First-principles data

| Formula | Space group | System | Method | Remark | Result |
|---|---|---|---|---|---|
| hexagonal molybdenum ditelluride | - | W interstitial, growth conditions chosen to minimise the dopant's formation energy, W chemical potential 0 eV referenced to the element | r2SCAN+rVV10 with HSE06 band edges | a lower state may be missing; not checked against measurements | defect formation energy of the +2 charge state for EF at the valence band edge 2.41 eV; defect formation energy of the +1 charge state for EF at the valence band edge 2.61 eV; defect formation energy of the 0 charge state for EF at the valence band edge 3.46 eV; formation energy with the Fermi level at midgap 3.21 eV |
| ordered Mg0.5Zn0.5Se | P-4m2, no. 115 | Er-for-Zn substitution, chemically ordered alloy, μ − μ_element = 0 eV for Er and 0 eV for Zn | r2SCAN+rVV10 with HSE06 band edges + a hydrogenic model with r2SCAN's band mass | the guest's 4f shell is frozen; not checked against measurements | defect formation energy of the 0 charge state for EF at the valence band edge -0.71 eV |
| LiNbO3-type lithium tantalate | - | Ca-for-Ta substitution, under the most favourable growth conditions for the dopant, Δμ_Ca = -5.98 eV and Δμ_Ta = -8.51 eV relative to the elemental phases | r2SCAN with HSE06 band edges + a polaron self-interaction correction | not checked against measurements | defect formation energy of the -2 charge state for EF at the valence band edge 8.74 eV |
| zinc-blende GeSi | F-43m | vanadium (V, which isn't a vacancy) on Si's site, in the growth that favours it most, with chemical potentials relative to the elements of -1.39 eV for V and 0 eV for Si | r2SCAN with HSE06 band edges | the defect may not keep this charge in a larger cell; not checked against measurements | defect formation energy of the +1 charge state for EF at the valence band edge 3.60 eV |
| ordered ZnSe0.25S0.75 | P-43m, no. 215 | P-for-Se substitution, chemically ordered alloy, growth conditions giving the lowest formation energy, Δμ(P) = -0.4 eV, Δμ(Se) = -1.5 eV with respect to elemental P and Se | r2SCAN with HSE06 band edges | an unsure finite-size correction; not checked against measurements | defect formation energy of the +4 charge state for EF at the valence band edge 1.92 eV |
| BiSbTe3 | P2/m, no. 10 | Mg interstitial, chemically ordered alloy, growth conditions giving the lowest formation energy, Δμ(Mg) = -1.83 eV with respect to elemental Mg | r2SCAN+rVV10 with HSE06 band edges | an unsure finite-size correction; a lower state may be missing; not checked against measurements | defect formation energy of the +2 charge state for EF at the valence band edge 0.31 eV; formation energy with the Fermi level at midgap 0.91 eV |
| paraguanajuatite (bismuth selenide) | - | Al-for-Bi substitution, under the most favourable growth conditions for the dopant, Δμ_Al = -2.26 eV and Δμ_Bi = -0.88 eV relative to the elemental phases | r2SCAN+rVV10 with HSE06 band edges | not checked against measurements | defect formation energy of the 0 charge state for EF at the valence band edge 0.55 eV; formation energy with the Fermi level at midgap 0.55 eV |
| tetragonal barium titanate | - | Au interstitial, growth conditions chosen to minimise the dopant's formation energy, Au chemical potential 0 eV referenced to the element | r2SCAN with HSE06 band edges | the perfect host is probably unstable at 0 K; a lower state may be missing; not checked against measurements | defect formation energy of the +3 charge state for EF at the valence band edge -0.18 eV; defect formation energy of the +2 charge state for EF at the valence band edge 2.19 eV; defect formation energy of the +1 charge state for EF at the valence band edge 4.48 eV |
| ordered Sc0.125Al0.875N | Cm, no. 8 | Pb-for-Al substitution, ordered alloy, lattice site 2a, coordination shell N ×4 at avg. 1.91 Å, best-case growth for forming this defect, Δμ(Pb) = 0 eV, Δμ(Al) = -2.23 eV w.r.t. the pure elements | r2SCAN with HSE06 band edges | the host itself is unstable; the chemical potentials are unsure; not converged with the cell's size; not checked against measurements | defect formation energy of the +1 charge state for EF at the valence band edge 1.14 eV; defect formation energy of the 0 charge state for EF at the valence band edge 4.20 eV; defect formation energy of the -1 charge state for EF at the valence band edge 7.62 eV; defect formation energy of the -2 charge state for EF at the valence band edge 12.86 eV; defect formation energy of the -3 charge state for EF at the valence band edge 18.43 eV; formation energy with the Fermi level at midgap 3.81 eV |
| ordered Mg0.5Zn0.5O | Pmc21, no. 26 | Li-for-Mg substitution, chemically ordered alloy, growth conditions giving the lowest formation energy, Δμ(Li) = -2.48 eV, Δμ(Mg) = -4.85 eV with respect to elemental Li and Mg | r2SCAN with HSE06 band edges + a polaron self-interaction correction | the host itself is unstable; the chemical potentials are unsure; not checked against measurements | defect formation energy of the 0 charge state for EF at the valence band edge 1.39 eV |
| ordered In0.25Al0.75P | P-43m, no. 215 | W interstitial, chemically ordered alloy, growth conditions giving the lowest formation energy, Δμ(W) = -0.09 eV with respect to elemental W | r2SCAN with HSE06 band edges | a lower state may be missing; an unsure finite-size correction; not checked against measurements | defect formation energy of the +3 charge state for EF at the valence band edge 2.23 eV |
| alpha-As2Te3 | C2/m | Pb on As's site, on the 4i site with 3 Te neighbours at a mean 2.67 Å, in the growth that favours it most, with chemical potentials relative to the elements of -0.97 eV for Pb and -0.02 eV for As | r2SCAN+rVV10 with HSE06 band edges | not checked against measurements | defect formation energy of the -1 charge state for EF at the valence band edge 0.70 eV; formation energy with the Fermi level at midgap 0.32 eV |
| ordered AlSb0.75As0.25 | P-43m, no. 215 | vanadium-for-Al substitution, chemically ordered alloy, growth conditions giving the lowest formation energy, Δμ(V) = -0.44 eV, Δμ(Al) = -0.3 eV with respect to elemental V and Al | r2SCAN+rVV10 with HSE06 band edges | not converged with the cell's size; not checked against measurements | defect formation energy of the +1 charge state for EF at the valence band edge 1.50 eV |
| InAlP2 | P-4m2 | Sr on In's site, in the growth that favours it most, with chemical potentials relative to the elements of -2.39 eV for Sr and -0.52 eV for In | r2SCAN with HSE06 band edges | not checked against measurements | defect formation energy of the -1 charge state for EF at the valence band edge 3.40 eV; formation energy with the Fermi level at midgap 2.27 eV |
| PZT 50/50 | R3m, no. 160 | Cr-for-Pb substitution, site 3a, first shell 9 × O at 2.77 Å on average, in the dopant's best-case growth limit, with Cr at -2.4 eV and Pb at 0 eV versus their elemental reference phases | r2SCAN with HSE06 band edges | a lower state may be missing; not checked against measurements | defect formation energy of the +4 charge state for EF at the valence band edge -3.25 eV; defect formation energy of the +3 charge state for EF at the valence band edge -2.80 eV; defect formation energy of the +2 charge state for EF at the valence band edge -0.80 eV; defect formation energy of the +1 charge state for EF at the valence band edge -0.01 eV; defect formation energy of the 0 charge state for EF at the valence band edge 2.15 eV; defect formation energy of the -1 charge state for EF at the valence band edge 5.43 eV |
| Ga3AlP4 | P-43m | Ce on Al's site, an ordered alloy, in the growth that favours it most, with chemical potentials relative to the elements of -3.47 eV for Ce and -1.4 eV for Al | r2SCAN with HSE06 band edges | the defect may not keep this charge in a larger cell; not checked against measurements | defect formation energy of the +2 charge state for EF at the valence band edge 3.15 eV; defect formation energy of the -2 charge state for EF at the valence band edge 8.40 eV |
| rhombohedral yttrium oxyfluoride | - | Ca-for-Y substitution, under the most favourable growth conditions for the dopant, Δμ_Ca = -5.71 eV and Δμ_Y = -8.04 eV relative to the elemental phases | r2SCAN with HSE06 band edges | not checked against measurements | defect formation energy of the +2 charge state for EF at the valence band edge 0.01 eV; defect formation energy of the +1 charge state for EF at the valence band edge 0.82 eV; defect formation energy of the -1 charge state for EF at the valence band edge 3.11 eV; formation energy with the Fermi level at midgap -0.21 eV |
| sapphire (alumina) | - | P-for-O substitution, μi = μi(pure element) for every species | HSE06 | not checked against measurements | defect formation energy of the +3 charge state for EF at the valence band edge 0.18 eV |
| As2Se3 | C2/m | interstitial Ni, in the growth that favours it most, with chemical potentials relative to the elements of -0.79 eV for Ni | r2SCAN+rVV10 with HSE06 band edges | a lower state may be missing; not checked against measurements | defect formation energy of the +2 charge state for EF at the valence band edge 0.37 eV |
| orthorhombic lead zirconate | - | Cd-for-Pb substitution, at the 4h Wyckoff position, 8-fold O coordination averaging 2.73 Å, pure elements as reservoirs | HSE06 | not checked against measurements | defect formation energy of the +2 charge state for EF at the valence band edge -0.34 eV |
| Aurivillius-phase strontium bismuth tantalate | Cmc21, no. 36 | Si-for-Bi substitution, under the most favourable growth conditions for the dopant, Δμ_Si = -4.79 eV and Δμ_Bi = 0 eV relative to the elemental phases | r2SCAN with HSE06 band edges + a hydrogenic model with r2SCAN's band mass | not checked against measurements | defect formation energy of the 0 charge state for EF at the valence band edge 3.19 eV |
| zinc orthostannate | P4122, no. 91 | Gd-for-Sn substitution, under the most favourable growth conditions for the dopant, Δμ_Gd = -8.25 eV and Δμ_Sn = -3.41 eV relative to the elemental phases | r2SCAN with HSE06 band edges | the guest's 4f shell is frozen; not checked against measurements | defect formation energy of the +1 charge state for EF at the valence band edge 2.99 eV; defect formation energy of the -1 charge state for EF at the valence band edge 4.31 eV; formation energy with the Fermi level at midgap 2.68 eV |
| ordered Hf0.5Zr0.5O2 | P21, no. 4 | Sr-for-Zr substitution, chemically ordered alloy, growth conditions giving the lowest formation energy, Δμ(Sr) = -5.72 eV, Δμ(Zr) = -9.04 eV with respect to elemental Sr and Zr | r2SCAN with HSE06 band edges | not checked against measurements | defect formation energy of the +2 charge state for EF at the valence band edge 3.22 eV; defect formation energy of the +1 charge state for EF at the valence band edge 3.95 eV; defect formation energy of the 0 charge state for EF at the valence band edge 4.45 eV; defect formation energy of the -2 charge state for EF at the valence band edge 6.42 eV; formation energy with the Fermi level at midgap 0.71 eV |
| ordered Mg0.25Zn0.75Se | P-43m, no. 215 | Co-for-Mg substitution, chemically ordered alloy, growth conditions giving the lowest formation energy, Δμ(Co) = -0.13 eV, Δμ(Mg) = -2.42 eV with respect to elemental Co and Mg | r2SCAN with HSE06 band edges | not converged with the cell's size; not checked against measurements | defect formation energy of the +1 charge state for EF at the valence band edge -0.09 eV |
| cubic dysprosium oxide | - | Sc-for-Dy substitution, Wyckoff 8a, coordination shell 6 × O, mean distance 2.28 Å, μ − μ(element) = 0 eV for Sc and 0 eV for Dy | r2SCAN with HSE06 band edges | the guest's 4f shell is frozen; not checked against measurements | defect formation energy of the 0 charge state for EF at the valence band edge 0.14 eV; defect formation energy of the -2 charge state for EF at the valence band edge 11.50 eV; formation energy with the Fermi level at midgap 0.14 eV |
| ordered In0.25Al0.75As | P-43m, no. 215 | Re-for-Al substitution, chemically ordered alloy, growth conditions giving the lowest formation energy, Δμ(Re) = 0 eV, Δμ(Al) = -1.09 eV with respect to elemental Re and Al | r2SCAN with HSE06 band edges | not checked against measurements | defect formation energy of the -3 charge state for EF at the valence band edge 9.65 eV; formation energy with the Fermi level at midgap 2.84 eV |
| cadmium telluride | - | Si interstitial, μi = μi(pure element) for every species | HSE06 | a lower state may be missing; the guest may have taken a host atom's site; not checked against measurements | defect formation energy of the +4 charge state for EF at the valence band edge 1.18 eV |
| rhombohedral aluminum fluoride | - | C-for-Al substitution, μi = μi(pure element) for every species | HSE06 | an unsure finite-size correction; not checked against measurements | defect formation energy of the -5 charge state for EF at the valence band edge 58.49 eV |
| GaAl7N8 | Cm | Sr on Al's site, an ordered alloy, on the 2a site with 4 N neighbours at a mean 1.90 Å, in the growth that favours it most, with chemical potentials relative to the elements of -1.28 eV for Sr and -2.23 eV for Al | r2SCAN with HSE06 band edges + a polaron self-interaction correction | not converged with the cell's size; not checked against measurements | defect formation energy of the 0 charge state for EF at the valence band edge 4.87 eV |
| aluminum antimonide | - | Br-for-Sb substitution, under the most favourable growth conditions for the dopant, Δμ_Br = -1.66 eV and Δμ_Sb = -0.48 eV relative to the elemental phases | r2SCAN+rVV10 with HSE06 band edges | not checked against measurements | defect formation energy of the +2 charge state for EF at the valence band edge 0.84 eV; defect formation energy of the +1 charge state for EF at the valence band edge 1.84 eV; defect formation energy of the 0 charge state for EF at the valence band edge 2.69 eV; formation energy with the Fermi level at midgap 2.60 eV |
| ordered In0.75Al0.25As | P-43m, no. 215 | Mn-for-Al substitution, chemically ordered alloy, growth conditions giving the lowest formation energy, Δμ(Mn) = -1.04 eV, Δμ(Al) = -1.22 eV with respect to elemental Mn and Al | r2SCAN+rVV10 with HSE06 band edges | the defect may not keep this charge in a larger cell; not checked against measurements | defect formation energy of the +2 charge state for EF at the valence band edge 1.72 eV; defect formation energy of the +1 charge state for EF at the valence band edge 1.37 eV |
| zirconium silicate | I41/amd, no. 141 | P-for-O substitution, μi = μi(pure element) for every species | HSE06 | an unsure finite-size correction; not checked against measurements | defect formation energy of the +7 charge state for EF at the valence band edge -9.52 eV |